| Crystal | Symmetry | System | expt. | Functional | Remark | Surface energy [J m-2] |
|---|---|---|---|---|---|---|
| LiFe6Ge4 | R-3m | (0001) surface, 6.4 Å film | - | GGA-PBE | doubtful: it includes the strain energy of another functional's geometry | 1.33 |
| CoNiSi4 | P4/nmm | (100) facet, 5.6 Å thin film | - | MACE-MPA-0 (machine-learned potential) | - | 1.41 |
| zinc-blende GaAs | F-43m | (110) surface, 6.1 Å film | surface energy = 0.73 J/m² (single crystal, (110) face, indentation bend fracture) | GGA-PBE | - | 0.60 |
| Y2O3 | R-3c | (0001) surface, 10.0 Å film | Y2O3 (cubic, Ia-3): mean surface energy = 1.66 J/m² (surface enthalpy) | PET-OMAD-S+D3(BJ) (machine-learned potential) | - | 1.87 |
| wurtzite MgTe | P63mc | (11-20) surface, 6.9 Å film | - | PET-OMAD-S+D3(BJ) (machine-learned potential) | - | 0.53 |
| Sr2TiSnO6 | I4/m | (100) facet, 5.7 Å thin film | - | SevenNet-l3i5 (machine-learned potential) | - | 0.83 |
| TaNbC2 | P4/mmm | (110) facet, 4.5 Å thin film | - | DFT-LDA | doubtful: it includes the strain energy of another functional's geometry | 2.10 |
| CaC2-type LuC2 | - | (100) facet, 8.8 Å thin film | - | r²SCAN | - | 1.43 |
| Ga2AlP3 | Imm2 | (010) facet, 11.7 Å thin film | - | PBE+D3 | doubtful: it includes the strain energy of another functional's geometry | 0.91 |
| HfZrN2 | P-6m2 | (11-20) facet, 4.7 Å thin film | - | GGA-PBE | doubtful: it includes the strain energy of another functional's geometry | 2.57 |
| Sn3SeTe2 | P-3m1 | (11-20) facet, 8.9 Å thin film | - | DFT-LDA | doubtful: it includes the strain energy of another functional's geometry | 0.39 |
| ilmenite-type MgSiO3 | - | (0001) facet, 9.1 Å thin film | - | GGA-PBE | - | 0.99 |